DFT results

formula, space group, case, functional, remark, result, experiment
OH-terminated amorphous SiO₂ (4.1 OH nm⁻²), -, "band of the bend of OH bonded to Si (mixed with the motion of the slab's own bonds; Si-O stretch of OH bonded to Si; the 2nd highest in wavenumber of 3 such; one mode per cell) at the reacting site before the step O-H* + SiMe3(NMe2) → O-SiMe2(NMe2)* + CH4, cell area 1.5 nm²", rev-vdW-DF2, "not checked against measurements; one small patch, and a learned potential made the glass; less sure, as it couples to atoms that were held", "integrated IR absorption intensity per cell, polarised along the surface normal 62 km/mol", -
antiparallel bilayer of Bi2SeTe2 in AbCaB BaCbA stacking, -, "stacking written from the bottom layer up, anion sites capitalized", DFT-LDA, not checked against measurements, energy relative to AbCaB CbAcB stacking 147.57 meV per unit cell; distance from the top atomic plane of the lower layer to the bottom atomic plane of the upper layer 3.770 Å, -
interstitial O near the interface of amorphous Al2O3 on amorphous In3GaZn2O8, -, "3.4 Å into the amorphous In3GaZn2O8 from interface 2, bonded to 1 In + 1 O + 1 Zn at charge 0, bonded to 1 In + 2 Zn at charge -2", hybrid DFT (HSE06), one site in one model; a metastable level; the glass itself may hold the carrier; this method missed its lab check; includes rebonding, ΔQ (0/-1) 6.0 amu^½ Å, -
elemental silicon-I, -, "Ir_Si defect, spin state with total moment 1 μB for defect charge 0 and 0 μB for defect charge -1", DFT (r2SCAN), one charge would lose its carrier to a band; this method missed its lab check, acceptor ionization energy (-/0) 0.78 eV; acceptor level (-/0) below Ec 0.00 eV, "Si (Fd-3m): defect level below the conduction band = 0.24 eV (for Ir, acceptor, substitutional, DLTS)"
second transition state in the aqueous oxidation of the Ge-Ge bond of Ge(OH)2F-GeH3 (a cluster model of germanium) by peracetic acid, -, "3 further explicit waters, etchant at 1 mol/L, multistep oxidation; at this point: Ge-O forms", ωB97M-V/SMD//B3LYP-D4, -, Ge–Ge(leaving group) Wiberg bond index 0.90; intrinsic atomic orbital partial charge on the central germanium atom 1.34 e; partial charge on the leaving germanium from intrinsic atomic orbital analysis 0.26 e; Ge-O Wiberg bond order (forming bond) 0.10, -
amorphous In-Ga-Zn oxide (In:Ga:Zn = 1:3:6), -, "O atom (neighbours Ga at 1.80 Å (which has 4 O), Zn at 1.89 Å (4 O), Zn at 1.95 Å (4 O)), defect-free, quenched sample 8, 1 eV broadening, energy scale calibrated to ZnO's measured peak", LAK with a full core hole on r2SCAN geometries, such values missed their lab check; a learned potential made the glass, "E_peak (O K-edge XAS, peak 5 of 5) 546.0 eV", -
MoOBr₂–O bond-breaking step MoO₂Br₂* → MoOBr₂* + O* on Si-terminated t-MoSi₂(112) with 4.0 N(CH₃)₂ nm⁻² preadsorbed, -, surface cell area 1.24 nm², rev-vdW-DF2, this method missed its lab check on clean surfaces' barriers; the surface itself rearranges, "forward activation barrier from the adsorbed reactant 0.32 eV; change in transition-state energy from the clean surface, with both energies relative to the gas 0.52 eV", -
wurtzite aluminium nitride, -, "B_Al–Ca_Al center, charge 0, spin 1/2, about Cs symmetry, nucleus: B with 3 N at 1.44 to 1.54 Å, part of the defect, 2.84 Å from the atom with the most spin", r2SCAN on HSE06 geometries, -, nuclear quadrupole coupling constant of ¹¹B 3.39 MHz; Voronoi spin population of the atom -0.003 electrons, -
amorphous 1:2:1 indium-gallium-zinc oxide, -, "In atom (with a share of the trapped electrons; neighbours O at 2.14, 2.20, 2.25, 2.26 and 2.27 Å; nearest metal Ga at 2.81 Å; 2.0 Å from the defect) at an O vacancy with one H 3.9 Å away (charge -1; as H on metal; the missing O was bonded to 1 In, 2 Ga and 1 Zn; the metals nearest to the vacant site are Ga at 1.8 Å, In at 2.0 Å, In at 2.2 Å, Zn at 2.5 Å and In at 3.2 Å)", r2SCAN ΔSCF, "not checked against measurements; a learned potential made the glass; the structure isn't a minimum in HSE06; metals trap two of the electrons, and in HSE06 such forms are almost never as stable as charge +1; without the cell's charged background, about 0.2 eV higher per unit of positive charge", "EB(In 3d) − ⟨EB(In 3d, defect-free film)⟩ -0.48 eV", -
reaction ZrCpCl3(g) + 23/3 SiH2Cl2(g) → ZrSi2(s) + 17/3 SiCl2(g) + 5/2 C2H4(g) + 5/3 H2(g) + 7 HCl(g), -, -, RPBE//rev-vdW-DF2, "this method missed its lab check, putting depositions too far uphill", ΔE_elec of reaction 13.40 eV; reaction free energy at 200 °C with each gas at 1 bar 7.66 eV; reaction free energy at 300 °C with each gas at 1 bar 6.51 eV; reaction free energy at 400 °C with each gas at 1 bar 5.37 eV, -
polar orthorhombic (Pca21) Hf₀.₇₅Zr₀.₂₅O₂ with Ba on 3.12% of the cation sites and compensating vacancies on 1.56% of the O sites, -, "stress-free, single Hf₂₃Zr₈BaO₆₃ special quasirandom structure, lowest-barrier path found without constraints for polarization reversal in 32 formula units", r2SCAN+rVV10, -, volume per cation at the transition state 33.37 Å^3; calculated bandgap energy (at the transition state) 4.51 eV, -
clean (110) surface of molybdenum, -, "band of the rock of CH3 bonded to three Mo (mixed with the torsion of CH3 bonded to three Mo; the lower in wavenumber of 2 such; one mode per cell) at the reacting site after the step AlMe3 → AlMe2* + Me*, cell area 1.1 nm²", DFT (PBEsol), not checked against measurements; the product may have lower forms, "integrated IR absorption intensity per cell, polarised along the surface normal 0.0 km/mol", -
gaseous PH2(NiPr2), -, name: (diisopropylamino)phosphine, ωB97X-D3(BJ), -, distance from central P to ligand H 1.425 Å; P–N interatomic distance 1.683 Å; H–P–H interatomic angle 93 degrees; θ_H-P-N 103 degrees, -
monoclinic ordered Ga₀.₁₂₅Al₀.₈₇₅N, "Cm, monoclinic", "Ag_Ga defect, alloy with ordered site occupancies", r2SCAN with HSE06 band edges + a polaron self-interaction correction, such peaks were too low in GaN, emission maximum assuming radiative electron capture by a center of charge -1 1.70 eV, -
α-Ga2O3, R-3c, Rh on Ga's site, DD-RSH-CAM, a further charge may be stable, minimum stable charge state -1 e, -
"(Na, Ga)-codoped ZnO in the rocksalt structure (8.33% and 8.33% of cation sites, respectively)", -, "cell and ions relaxed to zero stress, single Zn₄₀Na₄Ga₄O₄₈ SQS cell", HSE06 on r2SCAN+rVV10 geometries, the same calculation in r2SCAN+rVV10 missed its lab check, energy relative to the wurtzite-type (B4) structure 177.3 meV per formula unit, -
diamond (carbon), -, "Si_C–Cᵢ center, energetically preferred configuration in each charge state", hybrid DFT (HSE06), -, "lowest eigenvalue of the elastic dipole tensor in charge state 0 (positive for lattice expansion) 37.4 eV; second-largest principal component of the elastic dipole tensor for charge state 0 (positive if the defect expands the lattice) 42.8 eV; P1 in the 0 charge state (elastic dipole principal values ordered P1 ≥ P2 ≥ P3, positive for dilatation of the crystal) 87.8 eV", -
a-In-Zn-O (cation ratio In:Zn = 2:1), -, "O atom (bonded to 2 In and 1 Zn; 3.26 Å from the defect) at an O vacancy with one H 2.5 Å away (charge -1; as H on metal; the missing O was bonded to 4 In; the metals nearest to the vacant site are In at 1.6 Å, In at 1.9 Å, In at 2.4 Å, In at 2.6 Å and Zn at 3.6 Å)", DFT (r2SCAN), "such values missed their lab check; a learned potential made the glass; it may ionize in a larger cell; metals trap two of the electrons, and in HSE06 such forms are almost never as stable as charge +1", ¹⁷O quadrupole coupling constant (C_Q) 4.64 MHz; electric-field-gradient (EFG) asymmetry η 0.51, -
"hydroxylated monoclinic ZrO2(-111), with 4.5 bridging OH per nm²", -, "adsorbed product of the step O-H* + O-HfCl3* → (O)2HfCl2* + HCl (earlier: HfCl4 binds at O-H and loses Cl as HCl), coverage 0.75 per nm²", r2SCAN on r2SCAN+rVV10 geometries, the product may have lower forms, E_vac(with adsorbate) − E_vac(without adsorbate) 1.35 eV, -
acetylacetone (enol) adsorbed on bare TiC(100), -, "coverage 0.82 per nm², intact", rev-vdW-DF2, the same calculation in r2SCAN+rVV10 missed its lab check; a bond of the surface opens, adsorption energy E_ads (negative = exothermic) -0.94 eV, -
"orthorhombic (oIII, Pca2_1) ZrO₂ with 1.56% of its oxygen sites left vacant without charge compensation", -, "(111) film at +2% biaxial strain (Zr₃₂O₆₃ cell), uniform switching through the Pbcm phase, oxygen moving across the cation layers", r2SCAN+rVV10, -, mean anion displacement relative to the cations 0.754 Å; path-averaged dynamical charge of the anion -2.03 e, -
orthorhombic iridium monosilicide (IrSi), "Pnma, orthorhombic", "interstitial aluminum (Alᵢ) diffusion, c > a > b", optB86b-vdW on r2SCAN geometries, not checked against measurements, Em along [010] 0.54 eV; barrier to migration parallel to the (100) plane 0.79 eV; activation energy for migration in three dimensions 1.45 eV; highest saddle-point energy along the Al diffusion path relative to bulk Al 1.70 eV, -
alpha-aluminum(III) oxide, "R-3c, no. 167", "Bi replacing Al, charge -1, spin 1/2, about C3 symmetry, nucleus: O with 3 Al at 1.81 to 1.91 Å and 1 Bi at 2.14 Å, 2.14 Å from the atom with the most spin, mean of 3 alike", r2SCAN on HSE06 geometries, -, oxygen-17 quadrupole coupling constant (QCC) -2.18 MHz; Voronoi spin population of the atom 0.027 electrons, -
clean wurtzite ZnO(101̄0) surface, -, "reaction ZnEt2 → ZnEt* + Et* (dissociative adsorption), 1.34 nm² surface cell", HSE06-D3(BJ)//r2SCAN+rVV10, not checked against measurements, "adsorption energy of the reactant before it reacts (negative values mean binding) -1.80 eV; reaction energy from separated reactants to product -1.70 eV; energy of the product at the best site found, relative to the separated reactants -1.73 eV", -